DFT results

1. tetragonal Ba₂CuN₂(1 0 0) (space group I4/mmm, no. 139), slab thickness = 4.0 Å: r²SCAN+SOC γ_surf 0.6 J/m2
2. Zr8Au (space group I4/mmm), (110) surface, 13.5 Å film: GGA-PBEsol γ_surf 1.8 J/m2
3. SrRuZnP (space group P4/nmm), (100) surface, 11.8 Å film: r²SCAN+D3(BJ)-ATM γ_surf 0.9 J/m2
4. orthorhombic Nb₂CuSi₂(1 0 0) (space group Immm, no. 71), slab thickness = 5.5 Å: GGA-PBEsol γ_surf 2.7 J/m2
5. tetragonal U₂Pt₂In(1 0 0) (space group P4₂/mnm, no. 136), slab thickness = 14.8 Å: GGA-PBEsol γ_surf 1.8 J/m2
6. InGaAs2 (space group Amm2), (110) surface, 8.7 Å film: LDA (remark: doubtful: it includes the strain energy of another functional's geometry) γ_surf 0.5 J/m2
7. tetragonal Co₂CuAl₂(1 1 0) (space group I4/mmm, no. 139), slab thickness = 6.0 Å: r²SCAN (remark: doubtful: it includes the strain energy of another functional's geometry) γ_surf 1.7 J/m2
8. orthorhombic RuCo₂Ni₂Al₅(0 1 0) (space group Amm2, no. 38), slab thickness = 6.0 Å: r²SCAN (remark: doubtful: it includes the strain energy of another functional's geometry) γ_surf 2.2 J/m2
9. tetragonal cadmium selenide(1 0 1) (space group P4₂/mnm, no. 136), slab thickness = 11.2 Å: r²SCAN γ_surf 0.4 J/m2
10. FeB4 (space group P63/mmc), (10-10) surface, 4.9 Å film: r²SCAN γ_surf 1.9 J/m2
11. B-tantalum pentoxide(0 0 1) (space group C2/c, no. 15), slab thickness = 13.4 Å: HSE γ_surf 1.6 J/m2
12. Ruddlesden-Popper Sr2TiO4 (space group I4/mmm), (100) surface, 3.9 Å film: HSE γ_surf 0.8 J/m2
13. monoclinic Li₃Ba₂NbN₄(0 0 1) (space group C2/c, no. 15), slab thickness = 4.8 Å: r²SCAN+SOC (remark: doubtful: it includes the strain energy of another functional's geometry) γ_surf 0.8 J/m2
14. CaScSe2 (space group R-3m), (10-10) surface, 6.8 Å film: GGA-PBEsol γ_surf 1.2 J/m2
15. tetragonal ZrRu₂Si₂(1 0 0) (space group I4/mmm, no. 139), slab thickness = 8.1 Å: MACE-MPA-0 (machine-learned potential) γ_surf 2.1 J/m2
16. cubic MnRhTe(1 1 0) (space group F4̄3m, no. 216), slab thickness = 4.3 Å: r²SCAN (remark: doubtful: it includes the strain energy of another functional's geometry) γ_surf 1.0 J/m2
17. WAlN2 (space group P3m1), (11-20) surface, 6.0 Å film: GGA-PBEsol γ_surf 1.8 J/m2
18. tetragonal Ti₅Te₄(1 1 0) (space group I4/m, no. 87), slab thickness = 14.3 Å: GGA-PBEsol γ_surf 0.5 J/m2
19. ZrTi2Nb6 (space group C2/m), (010) surface, 4.6 Å film: r²SCAN γ_surf 2.0 J/m2
20. orthorhombic Fe₃Co₂Pt₄Ni(1 1 0) (space group Pmm2, no. 25), slab thickness = 6.4 Å: HSE (remark: doubtful: it includes the strain energy of another functional's geometry) γ_surf 1.7 J/m2
21. orthorhombic MgZn₂Se₂Te(1 0 0) (space group Imm2, no. 44), slab thickness = 6.2 Å: GGA-PBEsol γ_surf 0.4 J/m2
22. monoclinic cadmium metagermanate(0 0 1) (space group C2/c, no. 15), slab thickness = 5.3 Å: mBEEF (remark: doubtful: it includes the strain energy of another functional's geometry) γ_surf 0.7 J/m2
23. hexagonal Mg₃NiIn₃Ge₂(101̄0) (space group P6̄2m, no. 189), slab thickness = 6.3 Å: LDA (remark: doubtful: it includes the strain energy of another functional's geometry) γ_surf 0.8 J/m2
24. orthorhombic Pd₄Au(0 0 1) (space group Immm, no. 71), slab thickness = 6.9 Å: EAM (force field) γ_surf 1.8 J/m2
25. monoclinic Ba₂Au₆AgZn(0 1 0) (space group C2/m, no. 12), slab thickness = 10.3 Å: r²SCAN γ_surf 0.7 J/m2
26. orthorhombic SrMgSn(1 0 0) (space group Pnma, no. 62), slab thickness = 8.1 Å: LDA (remark: doubtful: it includes the strain energy of another functional's geometry) γ_surf 1.0 J/m2
27. tetragonal RbAuC₂(1 1 0) (space group P4/mmm, no. 123), slab thickness = 15.8 Å: HSE γ_surf 0.1 J/m2
28. tetragonal ScHfRuCo(1 1 0) (space group P4mm, no. 99), slab thickness = 4.5 Å: r²SCAN (remark: doubtful) γ_surf 2.1 J/m2
29. rhombohedral Mg₃Ga(0001) (space group R3̄m, no. 166), slab thickness = 9.9 Å: PET-OMAD-S (machine-learned potential) γ_surf 0.6 J/m2
30. pyroxene SrCoGe₂O₆(0 0 1), slab thickness = 10.5 Å: HSE γ_surf 0.9 J/m2
31. Sc3PdNi2 (space group P4/mmm), (110) surface, 6.7 Å film: HSE (remark: doubtful: it includes the strain energy of another functional's geometry) γ_surf 1.3 J/m2
32. MgSeO4 (space group I-4), (100) surface, 5.4 Å film: vdW-DF3-opt1 (remark: doubtful: it includes the strain energy of another functional's geometry) γ_surf 0.4 J/m2